Simulation summary

formula & space group & experiment & theory & bulk modulus B$_{0}$ [GPa] \\
\hline
PbTe (lead telluride) & Fm-3m, no. 225 & bulk modulus = 39.76 GPa (NaCl-type, 298 K, adiabatic) & PET-MAD-S 1.6 (machine-learned potential) & 38 \\